Relaxed structures from a DFT study of Ru(acac)3 adsorbed on hydroxylated anatase TiO2(001), with 4.7 terminal OH per nm²

They can include metastable forms and reference structures, such as a clean host or a free molecule. Learned potentials proposed many of the starting structures, and made any amorphous part.

A slab (C15H45O162RuTi72, net moment 1 μB), relaxed in r2SCAN+rVV10 with the first 126 atoms held:
295
Lattice="16.0162 0 0 0 16.0162 0 0 0 36" pbc="T T F"
H 9.958 5.551 5
H 1.95 13.559 5
H 14.754 0.463 5.51
H 6.746 8.471 5.51
H 10.25 1.409 5.616
H 2.242 9.417 5.616
O 10.219 4.954 5.709
H 6.497 6.484 5.725
O 2.211 12.962 5.709
H 14.505 14.492 5.725
H 12.298 1.502 5.768
O 13.131 2.053 5.821
H 9.249 3.735 5.76
O 5.84 5.739 5.788
O 7.384 7.803 5.818
H 4.29 9.51 5.768
O 5.123 10.061 5.821
H 1.241 11.743 5.76
O 13.848 13.747 5.788
O 15.392 15.811 5.818
O 10.915 0.749 5.883
O 8.667 2.93 5.881
O 2.907 8.757 5.883
O 0.658 10.938 5.881
O 6.492 1.167 6.598
O 1.571 1.506 6.622
O 3.839 3.863 6.621
O 14.852 4.218 6.598
O 1.2 6.479 6.627
O 14.5 9.176 6.598
O 9.579 9.515 6.622
O 11.848 11.871 6.621
O 6.844 12.226 6.598
O 9.208 14.487 6.627
O 12.167 6.858 6.658
O 4.159 14.866 6.658
Ti 13.693 2.987 7.22
Ti 5.073 5.052 7.205
Ti 11.011 5.653 7.233
Ti 5.685 10.995 7.22
Ti 13.081 13.06 7.205
Ti 3.003 13.661 7.233
Ti 0.365 0.361 7.269
Ti 7.715 2.343 7.252
Ti 2.356 7.69 7.28
Ti 8.373 8.369 7.269
Ti 15.723 10.351 7.252
Ti 10.364 15.698 7.28
Ti 5.368 0.027 7.417
Ti 2.706 2.705 7.414
Ti 0.011 5.345 7.405
Ti 13.376 8.035 7.417
Ti 10.714 10.713 7.414
Ti 8.019 13.353 7.405
O 12.133 4.129 7.643
O 9.47 6.822 7.65
O 4.125 12.137 7.643
O 1.462 14.83 7.65
O 6.531 3.824 7.693
O 3.888 6.589 7.657
O 14.539 11.832 7.693
O 11.896 14.597 7.657
O 9.057 1.023 7.778
O 4.028 1.355 7.785
O 14.994 1.624 7.752
O 1.326 3.99 7.78
O 14.694 6.686 7.775
O 1.049 9.031 7.778
O 12.036 9.363 7.785
O 6.986 9.632 7.752
O 9.335 11.998 7.78
O 6.686 14.694 7.775
O 0.06 0.046 9.237
O 10.711 0.019 9.233
O 8.052 2.701 9.218
O 13.377 2.707 9.204
O 5.367 5.364 9.187
O 10.733 5.395 9.197
O 2.703 8.027 9.233
O 8.069 8.054 9.237
O 0.044 10.709 9.218
O 5.369 10.715 9.204
O 2.725 13.403 9.197
O 13.375 13.373 9.187
O 5.392 0.047 9.333
O 2.711 2.708 9.337
O 0.035 5.372 9.328
O 13.4 8.055 9.333
O 10.719 10.716 9.337
O 8.043 13.38 9.328
Ti 6.707 4.029 9.633
Ti 12.032 4.013 9.639
Ti 4.057 6.707 9.639
Ti 9.362 6.693 9.65
Ti 4.024 12.021 9.639
Ti 14.715 12.037 9.633
Ti 1.354 14.701 9.65
Ti 12.065 14.715 9.639
Ti 4.034 1.363 9.728
Ti 9.363 1.35 9.663
Ti 14.718 1.375 9.658
Ti 1.37 4.038 9.727
Ti 14.708 6.693 9.728
Ti 1.355 9.358 9.663
Ti 6.71 9.383 9.658
Ti 12.042 9.371 9.728
Ti 9.378 12.046 9.727
Ti 6.7 14.701 9.728
O 2.705 0.021 10.096
O 8.034 0.018 10.125
O 13.389 0.027 10.058
O 0.03 2.708 10.119
O 5.373 2.7 10.103
O 10.705 2.7 10.059
O 2.707 5.369 10.093
O 8.041 5.367 10.06
O 13.372 5.361 10.093
O 0.026 8.026 10.125
O 5.381 8.035 10.058
O 10.713 8.029 10.096
O 2.697 10.708 10.059
O 8.038 10.716 10.119
O 13.381 10.708 10.103
O 0.033 13.375 10.06
O 5.364 13.369 10.093
O 10.715 13.377 10.093
O 12.036 4.023 11.624
O 9.368 6.699 11.627
O 4.041 12.028 11.609
O 1.363 14.702 11.635
O 4.042 1.36 11.687
O 9.385 1.364 11.692
O 14.709 1.356 11.654
O 1.361 4.032 11.669
O 6.715 4.034 11.681
O 4.04 6.709 11.671
O 14.706 6.695 11.698
O 1.364 9.385 11.693
O 6.698 9.364 11.655
O 12.044 9.373 11.689
O 9.374 12.035 11.668
O 14.725 12.042 11.68
O 6.706 14.694 11.694
O 12.066 14.709 11.674
Ti 2.697 0.014 12.028
Ti 0.021 2.686 12.039
Ti 13.366 5.351 12.03
Ti 10.697 8.023 12.027
Ti 8.027 10.693 12.039
Ti 5.363 13.36 12.03
Ti 8.064 0.043 12.12
Ti 13.365 0.027 12.107
Ti 5.395 2.713 12.124
Ti 10.706 2.704 12.107
Ti 2.71 5.373 12.092
Ti 8.034 5.361 12.096
Ti 5.365 8.022 12.108
Ti 0.045 8.062 12.124
Ti 2.718 10.706 12.082
Ti 13.393 10.722 12.127
Ti 0.026 13.36 12.091
Ti 10.72 13.377 12.092
O 1.378 1.371 12.427
O 14.702 4.019 12.434
O 12.041 6.699 12.421
O 9.379 9.374 12.429
O 6.695 12.025 12.436
O 4.038 14.704 12.423
O 9.377 4.039 12.523
O 4.053 4.05 12.535
O 1.362 6.708 12.53
O 6.705 6.711 12.536
O 4.037 9.371 12.537
O 1.391 12.069 12.509
O 12.065 12.06 12.547
O 9.389 14.713 12.527
O 14.756 14.733 12.538
O 6.719 1.357 12.568
O 12.063 1.368 12.551
O 14.715 9.368 12.58
O 2.696 0.017 13.973
O 0.017 2.676 13.996
O 10.888 2.898 14.041
O 2.393 5.074 13.985
O 13.325 5.318 13.979
O 8.23 5.562 14.03
O 10.678 8.002 13.977
O 8.029 10.689 13.993
O 2.97 10.991 13.992
O 10.391 13.066 13.985
O 5.325 13.328 13.981
O 13.51 0.125 14.085
O 5.195 2.538 14.071
O 15.945 7.895 14.117
O 5.488 8.159 14.084
O 13.192 10.547 14.075
O 0.165 13.474 14.089
O 7.918 15.861 14.093
Ti 1.376 1.362 14.342
Ti 12.04 6.699 14.339
Ti 9.371 9.362 14.347
Ti 4.048 14.715 14.347
Ti 14.687 4.005 14.353
Ti 6.68 12.013 14.357
Ti 6.408 1.055 14.539
Ti 12.33 1.663 14.542
Ti 3.702 3.716 14.495
Ti 9.685 4.359 14.516
Ti 1.026 6.358 14.479
Ti 7.013 7.005 14.524
Ti 4.333 9.686 14.513
Ti 11.697 11.714 14.513
Ti 1.708 12.376 14.47
Ti 9.032 14.35 14.484
Ti 15.015 15.019 14.497
Ti 14.399 9.071 14.557
O 0.206 0.151 15.102
O 15.826 5.201 15.123
O 10.857 5.545 15.148
O 13.2 7.836 15.127
O 8.185 8.194 15.136
O 7.819 13.194 15.139
O 2.849 13.579 15.139
O 5.203 15.852 15.148
O 2.527 2.49 15.152
O 13.547 2.847 15.165
O 10.525 10.484 15.158
O 5.555 10.84 15.173
O 7.164 1.788 15.933
O 4.305 4.653 15.871
O 2.088 6.903 15.891
O 3.408 9.104 15.918
O 1.123 11.38 15.914
O 12.262 12.659 15.904
O 10.067 14.889 15.909
H 10.902 0.22 16.013
O 11.547 0.979 15.958
H 7.861 2.509 16.002
O 8.908 3.634 15.974
H 5.134 5.204 16.004
O 6.339 6.194 15.999
H 2.85 8.273 15.967
O 15.076 9.823 15.994
H 15.816 10.486 16.033
H 13.06 13.258 15.984
O 14.31 14.193 16.006
H 2.766 6.244 16.127
H 1.788 10.73 16.204
H 10.734 14.221 16.155
H 14.937 13.799 16.622
H 8.997 3.982 16.911
H 6.734 6.318 16.904
H 11.59 4.319 16.987
H 5.617 8.619 17.236
H 4.784 2.686 17.255
H 7.329 8.984 17.419
H 11.035 2.832 17.732
H 5.3 1.067 17.805
C 11.429 3.826 17.949
C 6.398 8.844 17.969
C 5.085 2.089 18.111
H 12.39 3.737 18.449
O 9.215 4.534 18.406
O 7.187 6.68 18.474
H 6.115 9.763 18.477
O 6.37 3.979 18.66
H 4.25 2.068 18.819
C 6.26 2.718 18.791
C 10.459 4.614 18.771
C 6.524 7.701 18.923
H 6.949 0.849 19.525
C 7.105 1.917 19.584
Ru 7.713 5.099 19.643
C 10.928 5.384 19.829
H 11.999 5.384 19.974
C 5.903 7.766 20.16
H 5.391 8.688 20.395
C 8.03 2.367 20.516
C 10.181 6.209 20.686
O 8.912 6.28 20.727
O 8.284 3.601 20.793
O 6.273 5.558 20.964
H 8.543 0.36 21.117
C 5.753 6.707 21.075
H 9.868 1.543 21.191
C 8.799 1.39 21.353
H 10.702 8.149 21.376
H 11.967 6.939 21.66
C 10.893 7.109 21.651
H 4.306 7.809 22.241
C 4.897 6.898 22.291
H 8.604 1.583 22.409
H 4.242 6.035 22.413
H 10.486 6.962 22.653
H 5.542 6.94 23.172

A slab (C15H45O162RuTi72, net moment 1 μB), relaxed in r2SCAN+rVV10 with the first 126 atoms held:
295
Lattice="16.0162 0 0 0 16.0162 0 0 0 36" pbc="T T F"
H 9.958 5.551 5
H 1.95 13.559 5
H 14.754 0.463 5.51
H 6.746 8.471 5.51
H 10.25 1.409 5.616
H 2.242 9.417 5.616
O 10.219 4.954 5.709
H 6.497 6.484 5.725
O 2.211 12.962 5.709
H 14.505 14.492 5.725
H 12.298 1.502 5.768
O 13.131 2.053 5.821
H 9.249 3.735 5.76
O 5.84 5.739 5.788
O 7.384 7.803 5.818
H 4.29 9.51 5.768
O 5.123 10.061 5.821
H 1.241 11.743 5.76
O 13.848 13.747 5.788
O 15.392 15.811 5.818
O 10.915 0.749 5.883
O 8.667 2.93 5.881
O 2.907 8.757 5.883
O 0.658 10.938 5.881
O 6.492 1.167 6.598
O 1.571 1.506 6.622
O 3.839 3.863 6.621
O 14.852 4.218 6.598
O 1.2 6.479 6.627
O 14.5 9.176 6.598
O 9.579 9.515 6.622
O 11.848 11.871 6.621
O 6.844 12.226 6.598
O 9.208 14.487 6.627
O 12.167 6.858 6.658
O 4.159 14.866 6.658
Ti 13.693 2.987 7.22
Ti 5.073 5.052 7.205
Ti 11.011 5.653 7.233
Ti 5.685 10.995 7.22
Ti 13.081 13.06 7.205
Ti 3.003 13.661 7.233
Ti 0.365 0.361 7.269
Ti 7.715 2.343 7.252
Ti 2.356 7.69 7.28
Ti 8.373 8.369 7.269
Ti 15.723 10.351 7.252
Ti 10.364 15.698 7.28
Ti 5.368 0.027 7.417
Ti 2.706 2.705 7.414
Ti 0.011 5.345 7.405
Ti 13.376 8.035 7.417
Ti 10.714 10.713 7.414
Ti 8.019 13.353 7.405
O 12.133 4.129 7.643
O 9.47 6.822 7.65
O 4.125 12.137 7.643
O 1.462 14.83 7.65
O 6.531 3.824 7.693
O 3.888 6.589 7.657
O 14.539 11.832 7.693
O 11.896 14.597 7.657
O 9.057 1.023 7.778
O 4.028 1.355 7.785
O 14.994 1.624 7.752
O 1.326 3.99 7.78
O 14.694 6.686 7.775
O 1.049 9.031 7.778
O 12.036 9.363 7.785
O 6.986 9.632 7.752
O 9.335 11.998 7.78
O 6.686 14.694 7.775
O 0.06 0.046 9.237
O 10.711 0.019 9.233
O 8.052 2.701 9.218
O 13.377 2.707 9.204
O 5.367 5.364 9.187
O 10.733 5.395 9.197
O 2.703 8.027 9.233
O 8.069 8.054 9.237
O 0.044 10.709 9.218
O 5.369 10.715 9.204
O 2.725 13.403 9.197
O 13.375 13.373 9.187
O 5.392 0.047 9.333
O 2.711 2.708 9.337
O 0.035 5.372 9.328
O 13.4 8.055 9.333
O 10.719 10.716 9.337
O 8.043 13.38 9.328
Ti 6.707 4.029 9.633
Ti 12.032 4.013 9.639
Ti 4.057 6.707 9.639
Ti 9.362 6.693 9.65
Ti 4.024 12.021 9.639
Ti 14.715 12.037 9.633
Ti 1.354 14.701 9.65
Ti 12.065 14.715 9.639
Ti 4.034 1.363 9.728
Ti 9.363 1.35 9.663
Ti 14.718 1.375 9.658
Ti 1.37 4.038 9.727
Ti 14.708 6.693 9.728
Ti 1.355 9.358 9.663
Ti 6.71 9.383 9.658
Ti 12.042 9.371 9.728
Ti 9.378 12.046 9.727
Ti 6.7 14.701 9.728
O 2.705 0.021 10.096
O 8.034 0.018 10.125
O 13.389 0.027 10.058
O 0.03 2.708 10.119
O 5.373 2.7 10.103
O 10.705 2.7 10.059
O 2.707 5.369 10.093
O 8.041 5.367 10.06
O 13.372 5.361 10.093
O 0.026 8.026 10.125
O 5.381 8.035 10.058
O 10.713 8.029 10.096
O 2.697 10.708 10.059
O 8.038 10.716 10.119
O 13.381 10.708 10.103
O 0.033 13.375 10.06
O 5.364 13.369 10.093
O 10.715 13.377 10.093
O 12.037 4.029 11.605
O 9.362 6.693 11.64
O 6.703 9.366 11.646
O 4.029 12.027 11.626
O 1.362 14.708 11.62
O 4.045 1.343 11.675
O 9.386 1.375 11.694
O 14.705 1.354 11.657
O 1.36 4.043 11.686
O 6.716 4.034 11.679
O 4.059 6.703 11.676
O 14.713 6.685 11.701
O 1.37 9.376 11.691
O 12.043 9.373 11.688
O 9.369 12.039 11.666
O 14.721 12.049 11.684
O 6.703 14.7 11.697
O 12.054 14.716 11.668
Ti 2.693 0.011 12.028
Ti 0.025 2.687 12.039
Ti 13.367 5.357 12.028
Ti 10.697 8.025 12.026
Ti 8.027 10.697 12.038
Ti 5.357 13.361 12.029
Ti 8.062 0.05 12.122
Ti 13.363 0.019 12.098
Ti 5.387 2.693 12.116
Ti 10.722 2.709 12.088
Ti 8.02 5.349 12.092
Ti 2.717 5.38 12.119
Ti 0.053 8.047 12.141
Ti 5.367 8.035 12.096
Ti 2.692 10.706 12.096
Ti 13.401 10.719 12.13
Ti 0.031 13.369 12.08
Ti 10.72 13.373 12.093
O 1.379 1.37 12.426
O 14.683 4.005 12.426
O 12.039 6.697 12.418
O 9.381 9.382 12.427
O 6.698 12.028 12.434
O 4.029 14.7 12.424
O 12.058 1.368 12.545
O 4.053 4.033 12.529
O 9.387 4.068 12.533
O 6.746 6.721 12.545
O 4.049 9.38 12.524
O 1.379 12.057 12.505
O 12.062 12.065 12.543
O 9.386 14.718 12.536
O 14.728 14.741 12.527
O 6.74 1.359 12.566
O 1.379 6.71 12.563
O 14.715 9.37 12.572
O 5.119 2.417 14.009
O 0.018 2.685 13.987
O 10.992 2.998 13.985
O 2.506 5.162 14.043
O 13.309 5.303 13.98
O 10.682 8.011 13.97
O 5.54 8.201 14.048
O 8.01 10.677 13.998
O 10.377 13.053 13.979
O 5.327 13.328 13.972
O 0.259 13.605 14.004
O 2.671 16.007 13.982
O 13.452 0.09 14.12
O 8.101 5.425 14.137
O 15.937 7.897 14.102
O 13.199 10.559 14.076
O 2.853 10.876 14.059
O 7.936 15.888 14.118
Ti 1.362 1.352 14.346
Ti 14.679 4.001 14.337
Ti 12.033 6.694 14.337
Ti 9.369 9.363 14.343
Ti 4.034 14.701 14.35
Ti 6.677 12.017 14.352
Ti 6.385 1.037 14.546
Ti 12.327 1.672 14.521
Ti 3.712 3.68 14.491
Ti 9.691 4.347 14.496
Ti 1.052 6.37 14.545
Ti 7.008 6.992 14.513
Ti 4.334 9.671 14.495
Ti 11.697 11.715 14.508
Ti 1.686 12.39 14.486
Ti 9.036 14.355 14.481
Ti 15.006 15.019 14.485
Ti 14.409 9.063 14.554
O 0.157 0.192 15.116
O 15.832 5.214 15.065
O 10.827 5.566 15.142
O 13.195 7.835 15.117
O 8.197 8.165 15.108
O 7.812 13.201 15.13
O 2.495 2.487 15.158
O 13.569 2.813 15.161
O 10.525 10.485 15.153
O 5.505 10.861 15.154
O 2.888 13.533 15.165
O 5.203 15.815 15.153
O 4.558 4.394 15.834
O 11.347 1.124 15.903
O 9.173 3.278 15.901
O 3.548 8.824 15.889
O 0.802 11.747 15.93
O 12.243 12.688 15.894
O 14.457 13.981 15.92
O 10.111 14.891 15.881
H 10.832 0.266 15.965
O 7.029 1.842 15.968
H 7.8 2.47 16.024
H 5.21 5.145 15.951
O 6.103 6.403 16.021
H 2.583 7.643 16.038
O 15.075 9.827 15.985
H 15.734 10.573 16.026
H 13.095 13.209 15.969
H 9.832 2.595 16.13
O 1.875 6.922 16.104
H 10.791 14.228 16.11
H 15.114 13.322 16.201
H 5.506 7.028 16.458
H 3.117 9.458 16.574
H 1.508 11.383 16.591
H 0.01 2.337 16.946
O 2.576 10.667 17.316
H 13.099 6.579 17.629
O 0.9 4.577 17.651
H 1.23 1.346 17.791
C 0.641 2.261 17.832
H 13.598 8.247 17.846
O 15.81 7.069 17.926
H 4.026 12.826 17.875
C 1.497 3.483 17.965
Ru 1.639 6.353 18.114
H 5.505 3.183 18.265
O 3.504 5.65 18.277
C 2.817 3.374 18.394
C 13.517 7.286 18.351
C 3.096 11.001 18.435
C 3.756 4.411 18.47
H 5.829 4.912 18.525
O 2.359 8.228 18.485
H 2.402 13.009 18.505
H 3.191 2.373 18.565
C 3.34 12.466 18.646
H 15.98 2.202 18.69
C 5.182 4.079 18.794
C 14.878 6.811 18.756
H 12.838 7.353 19.199
C 3.042 8.725 19.436
C 3.433 10.079 19.425
H 3.744 12.69 19.631
H 5.277 3.895 19.868
O 1.392 5.814 19.994
C 15.044 6.133 19.976
H 3.747 6.916 20.326
H 3.951 10.448 20.298
C 0.228 5.695 20.527
H 14.154 5.983 20.57
C 3.399 7.899 20.637
H 2.505 7.74 21.244
H 4.153 8.396 21.242
H 0.669 4.039 21.786
C 0.249 5.043 21.878
H 15.272 4.98 22.317
H 0.906 5.602 22.547

A slab (C15H45O162RuTi72, net moment 1 μB), relaxed in r2SCAN+rVV10 with the first 126 atoms held:
295
Lattice="16.0162 0 0 0 16.0162 0 0 0 36" pbc="T T F"
H 9.958 5.551 5
H 1.95 13.559 5
H 14.754 0.463 5.51
H 6.746 8.471 5.51
H 10.25 1.409 5.616
H 2.242 9.417 5.616
O 10.219 4.954 5.709
H 6.497 6.484 5.725
O 2.211 12.962 5.709
H 14.505 14.492 5.725
H 12.298 1.502 5.768
O 13.131 2.053 5.821
H 9.249 3.735 5.76
O 5.84 5.739 5.788
O 7.384 7.803 5.818
H 4.29 9.51 5.768
O 5.123 10.061 5.821
H 1.241 11.743 5.76
O 13.848 13.747 5.788
O 15.392 15.811 5.818
O 10.915 0.749 5.883
O 8.667 2.93 5.881
O 2.907 8.757 5.883
O 0.658 10.938 5.881
O 6.492 1.167 6.598
O 1.571 1.506 6.622
O 3.839 3.863 6.621
O 14.852 4.218 6.598
O 1.2 6.479 6.627
O 14.5 9.176 6.598
O 9.579 9.515 6.622
O 11.848 11.871 6.621
O 6.844 12.226 6.598
O 9.208 14.487 6.627
O 12.167 6.858 6.658
O 4.159 14.866 6.658
Ti 13.693 2.987 7.22
Ti 5.073 5.052 7.205
Ti 11.011 5.653 7.233
Ti 5.685 10.995 7.22
Ti 13.081 13.06 7.205
Ti 3.003 13.661 7.233
Ti 0.365 0.361 7.269
Ti 7.715 2.343 7.252
Ti 2.356 7.69 7.28
Ti 8.373 8.369 7.269
Ti 15.723 10.351 7.252
Ti 10.364 15.698 7.28
Ti 5.368 0.027 7.417
Ti 2.706 2.705 7.414
Ti 0.011 5.345 7.405
Ti 13.376 8.035 7.417
Ti 10.714 10.713 7.414
Ti 8.019 13.353 7.405
O 12.133 4.129 7.643
O 9.47 6.822 7.65
O 4.125 12.137 7.643
O 1.462 14.83 7.65
O 6.531 3.824 7.693
O 3.888 6.589 7.657
O 14.539 11.832 7.693
O 11.896 14.597 7.657
O 9.057 1.023 7.778
O 4.028 1.355 7.785
O 14.994 1.624 7.752
O 1.326 3.99 7.78
O 14.694 6.686 7.775
O 1.049 9.031 7.778
O 12.036 9.363 7.785
O 6.986 9.632 7.752
O 9.335 11.998 7.78
O 6.686 14.694 7.775
O 0.06 0.046 9.237
O 10.711 0.019 9.233
O 8.052 2.701 9.218
O 13.377 2.707 9.204
O 5.367 5.364 9.187
O 10.733 5.395 9.197
O 2.703 8.027 9.233
O 8.069 8.054 9.237
O 0.044 10.709 9.218
O 5.369 10.715 9.204
O 2.725 13.403 9.197
O 13.375 13.373 9.187
O 5.392 0.047 9.333
O 2.711 2.708 9.337
O 0.035 5.372 9.328
O 13.4 8.055 9.333
O 10.719 10.716 9.337
O 8.043 13.38 9.328
Ti 6.707 4.029 9.633
Ti 12.032 4.013 9.639
Ti 4.057 6.707 9.639
Ti 9.362 6.693 9.65
Ti 4.024 12.021 9.639
Ti 14.715 12.037 9.633
Ti 1.354 14.701 9.65
Ti 12.065 14.715 9.639
Ti 4.034 1.363 9.728
Ti 9.363 1.35 9.663
Ti 14.718 1.375 9.658
Ti 1.37 4.038 9.727
Ti 14.708 6.693 9.728
Ti 1.355 9.358 9.663
Ti 6.71 9.383 9.658
Ti 12.042 9.371 9.728
Ti 9.378 12.046 9.727
Ti 6.7 14.701 9.728
O 2.705 0.021 10.096
O 8.034 0.018 10.125
O 13.389 0.027 10.058
O 0.03 2.708 10.119
O 5.373 2.7 10.103
O 10.705 2.7 10.059
O 2.707 5.369 10.093
O 8.041 5.367 10.06
O 13.372 5.361 10.093
O 0.026 8.026 10.125
O 5.381 8.035 10.058
O 10.713 8.029 10.096
O 2.697 10.708 10.059
O 8.038 10.716 10.119
O 13.381 10.708 10.103
O 0.033 13.375 10.06
O 5.364 13.369 10.093
O 10.715 13.377 10.093
O 12.048 4.019 11.611
O 9.36 6.702 11.636
O 4.038 12.032 11.607
O 1.352 14.701 11.64
O 4.034 1.362 11.687
O 9.368 1.383 11.696
O 14.712 1.352 11.651
O 1.366 4.027 11.668
O 6.709 4.045 11.68
O 4.058 6.7 11.671
O 14.714 6.69 11.697
O 1.379 9.381 11.693
O 6.697 9.365 11.657
O 12.051 9.356 11.675
O 14.725 12.041 11.68
O 9.363 12.055 11.681
O 6.702 14.695 11.693
O 12.071 14.707 11.674
Ti 2.688 0.01 12.029
Ti 0.021 2.684 12.039
Ti 13.369 5.353 12.028
Ti 10.699 8.022 12.027
Ti 8.032 10.698 12.04
Ti 5.363 13.363 12.032
Ti 8.055 0.043 12.133
Ti 13.38 0.019 12.111
Ti 5.385 2.71 12.125
Ti 10.718 2.696 12.079
Ti 2.714 5.365 12.093
Ti 8.029 5.353 12.091
Ti 5.357 8.031 12.102
Ti 0.056 8.058 12.119
Ti 2.712 10.719 12.085
Ti 13.391 10.709 12.116
Ti 0.008 13.361 12.101
Ti 10.726 13.391 12.111
O 1.373 1.367 12.428
O 14.709 4.021 12.431
O 12.041 6.695 12.42
O 9.393 9.39 12.427
O 6.691 12.027 12.441
O 4.033 14.701 12.427
O 12.05 1.362 12.524
O 4.054 4.053 12.548
O 9.397 4.073 12.502
O 1.382 6.708 12.532
O 6.74 6.736 12.548
O 4.049 9.371 12.539
O 12.062 12.048 12.528
O 1.382 12.073 12.526
O 6.707 1.374 12.57
O 14.744 9.367 12.561
O 9.402 14.741 12.55
O 14.74 14.718 12.565
O 0.006 2.666 13.995
O 10.947 2.962 13.99
O 2.378 5.053 13.985
O 13.328 5.317 13.973
O 10.69 8.012 13.975
O 13.13 10.437 14.014
O 8.015 10.675 13.993
O 2.986 11.005 13.978
O 10.471 13.136 14.024
O 5.325 13.328 13.989
O 2.668 16.01 13.974
O 13.525 0.175 14.072
O 5.164 2.523 14.071
O 8.154 5.458 14.091
O 15.944 7.877 14.109
O 5.455 8.118 14.107
O 0.106 13.43 14.127
O 7.85 15.845 14.074
Ti 1.348 1.338 14.345
Ti 12.045 6.697 14.342
Ti 9.37 9.359 14.347
Ti 4.024 14.697 14.35
Ti 14.693 4.013 14.35
Ti 6.683 12.014 14.358
Ti 6.371 1.042 14.541
Ti 12.345 1.689 14.498
Ti 3.675 3.692 14.511
Ti 9.699 4.363 14.468
Ti 1.032 6.351 14.48
Ti 6.983 7.001 14.508
Ti 14.396 9.048 14.531
Ti 4.322 9.688 14.516
Ti 11.704 11.686 14.491
Ti 1.681 12.355 14.492
Ti 9.052 14.369 14.52
Ti 14.986 14.98 14.556
O 0.169 0.145 15.118
O 15.83 5.197 15.132
O 10.848 5.553 15.133
O 13.212 7.814 15.144
O 8.186 8.15 15.104
O 7.846 13.191 15.142
O 2.823 13.565 15.144
O 2.498 2.466 15.155
O 13.552 2.858 15.164
O 10.496 10.483 15.17
O 5.555 10.837 15.162
O 5.169 15.842 15.151
O 12.511 12.426 15.836
H 10.857 0.272 15.941
O 11.471 1.069 15.903
O 9.112 3.384 15.928
O 4.247 4.632 15.903
O 2.095 6.897 15.889
O 3.344 9.136 15.898
O 15.072 9.849 15.941
O 1.18 11.282 15.904
H 13.222 13.128 15.938
O 9.881 15.104 15.938
O 7.084 1.793 15.965
H 7.817 2.468 15.998
H 5.052 5.22 15.991
O 6.289 6.173 16.021
H 2.828 8.28 15.963
H 15.85 10.473 15.998
H 2.762 6.231 16.137
H 1.847 10.603 16.125
O 14.168 14.315 16.051
H 9.787 2.762 16.247
H 14.144 1.027 16.732
H 6.919 5.808 16.653
H 13.698 14.743 16.803
H 9.843 14.874 16.92
H 7.378 14.416 17.239
H 7.74 0.074 17.622
H 13.517 10.328 17.585
H 11.741 10.45 17.596
C 14.404 0.922 17.785
H 15.186 0.161 17.853
H 14.8 1.874 18.129
C 7.492 15.124 18.065
C 12.64 10.532 18.201
O 12.732 15.348 18.288
O 9.782 14.716 18.483
C 13.21 0.495 18.581
H 6.54 15.199 18.586
O 11.695 12.623 18.723
C 12.727 11.892 18.817
H 12.615 9.78 18.995
C 8.582 14.66 18.977
H 14.736 11.577 19.444
C 13.897 12.256 19.517
C 12.72 1.369 19.551
H 13.202 2.334 19.6
Ru 11.469 14.404 19.595
C 8.265 14.18 20.236
C 14.014 13.316 20.404
C 11.674 1.153 20.455
H 7.22 14.196 20.508
O 11.053 0.053 20.616
O 13.085 14.161 20.698
H 0.025 12.788 20.919
O 10.396 13.454 21.005
H 15.665 14.526 20.977
H 10.167 2.492 21.128
H 11.805 3.172 21.215
C 15.282 13.523 21.176
C 9.146 13.569 21.151
C 11.214 2.269 21.346
H 15.07 13.469 22.246
H 11.262 1.944 22.386
H 7.521 12.825 22.366
C 8.596 12.979 22.416
H 9.101 12.038 22.629
H 8.815 13.66 23.242

The free adsorbate (C15H21O6Ru, net moment 1 μB), relaxed in r2SCAN+rVV10:
43
C15H21O6Ru
Ru -0.217 -0.034 0.017
C 3.255 -0.87 -2.298
C 2.384 -0.294 -1.219
O 1.16 -0.654 -1.285
C 2.942 0.559 -0.259
C 2.282 1.191 0.802
C 3.056 2.073 1.739
O 1.038 1.097 1.077
H 4.293 -0.56 -2.202
H 2.873 -0.559 -3.272
H 3.198 -1.96 -2.266
H 4.002 0.754 -0.349
H 2.98 1.674 2.752
H 2.607 3.068 1.753
H 4.104 2.153 1.461
C -1.212 3.674 -1.821
C -1.23 2.557 -0.82
O -0.57 1.52 -1.183
C -1.948 2.698 0.365
C -2.151 1.7 1.336
C -3.052 1.976 2.505
O -1.652 0.535 1.309
H -1.754 4.55 -1.473
H -0.177 3.947 -2.038
H -1.652 3.325 -2.757
H -2.459 3.638 0.518
H -2.471 1.906 3.426
H -3.825 1.207 2.555
H -3.518 2.957 2.447
C 0.616 -3.779 1.857
C -0.007 -2.785 0.922
O 0.262 -1.564 1.204
C -0.817 -3.225 -0.122
C -1.556 -2.411 -0.999
C -2.482 -3.046 -1.996
O -1.54 -1.144 -1.016
H 1.697 -3.631 1.872
H 0.392 -4.806 1.578
H 0.256 -3.594 2.871
H -0.951 -4.293 -0.219
H -2.511 -4.129 -1.903
H -3.487 -2.642 -1.863
H -2.161 -2.778 -3.004
